Calculated properties

When a (100)-oriented AgCuAu2Sn2 surface [Immm, #71] (6.0 Å film) is calculated with WC (remark: doubtful), the density of states within about 0.2 eV of the Fermi energy is 0.302 states/eV per atom.
When a (100)-oriented VRh surface [Cmmm, #65] (8.6 Å film) is calculated with vdW-DF, the density of states within about 0.2 eV of the Fermi energy is 1.192 states/eV per atom.
When a (100)-oriented YFe4As2 surface [P42/mnm, #136] (3.6 Å film) is calculated with HSE06, the density of states within about 0.2 eV of the Fermi energy is 0.245 states/eV per atom, the spin polarization around the Fermi energy is 29.75 % and the largest atomic spin magnetic moment is 3.027 μ_B.
We ran HSE06 on a (010)-oriented PdZn5 surface [Amm2, #38] (7.0 Å film) and found that its density of states within about 0.2 eV of the Fermi energy is 0.270 states/eV per atom.
We ran r²SCAN+SOC on a (110)-oriented MgZrPdAg surface [F-43m, #216] (9.3 Å film) and found that its density of states within about 0.2 eV of the Fermi energy is 0.617 states/eV per atom.
When CoNi [P-6m2, #187] is calculated with BEEF-vdW, the density of states within about 0.2 eV of the Fermi energy is 1.029 states/eV per atom, the mean magnitude of the group velocity on the Fermi surface is 3.211 10⁵ m/s, the spin polarization around the Fermi energy is -72.37 % and the largest atomic spin magnetic moment is 1.658 μ_B. Measurements on CoNi (Fm-3m) find an ordered moment of 1.8 μB (for Co, neutron diffraction).
We ran GGA-PBEsol on Y2C electride [R-3m, #166] and found that its density of states within about 0.2 eV of the Fermi energy is 0.930 states/eV per atom and its mean magnitude of the group velocity on the Fermi surface is 2.275 10⁵ m/s.
We ran HISS on a film with its surfaces parallel to the (11-20) planes of TaWC2 (about 7 Å thick) and found that its density of states within about 0.2 eV of the Fermi energy is 0.359 states/eV per atom.